HfLuB4 in Pmmm by r2SCAN → enthalpy of formation -0.9 eV atom⁻¹
InB4N3As2 in R3m, No. 160 by MACE-MPA-0 (machine-learned potential) (remark: doubtful: it relaxed to a cell whose proportions differ from the given one's by over 8%) → enthalpy of formation 0.1 eV atom⁻¹
TaW3N4 (tantalum tungsten nitride) in Amm2, No. 38 by r2SCAN → enthalpy of formation -0.5 eV atom⁻¹
orthorhombic Sb2Se3 in Pnma, No. 62 by r2SCAN+rVV10 → enthalpy of formation -0.3 eV atom⁻¹; vs experimental value: formation enthalpy = -128.7 kJ/mol (298.15 K, weighted average of two determinations, calorimetry)
CdAlSbTe in R3m, No. 160 by LDA → enthalpy of formation -0.2 eV atom⁻¹
ZrGe2S5Te in Cm, No. 8 by MACE-MPA-0 (machine-learned potential) (remark: doubtful: it includes the strain energy of another functional's geometry) → enthalpy of formation -0.5 eV atom⁻¹
SrMnCoP2 in I-4m2 by r2SCAN → enthalpy of formation -0.8 eV atom⁻¹
ZrTa3B4 (zirconium tantalum boride) in Pmm2, No. 25 by optB86b-vdW (remark: doubtful: it includes the strain energy of another functional's geometry) → enthalpy of formation -0.8 eV atom⁻¹
Y-Ni-Au-Zn compound YNiAuZn in R3m, No. 160 by SevenNet-l3i5 (machine-learned potential) → enthalpy of formation -0.5 eV atom⁻¹
LiScI4 in P2/m by PET-OMAD-S+D3(BJ) (machine-learned potential) → enthalpy of formation -1.6 eV atom⁻¹
Pd3In2Ge in P6/mmm by PBEsol → enthalpy of formation -0.4 eV atom⁻¹
NaYS2 (sodium yttrium sulfide) in I41/amd, No. 141 by optB88-vdW → enthalpy of formation -2.1 eV atom⁻¹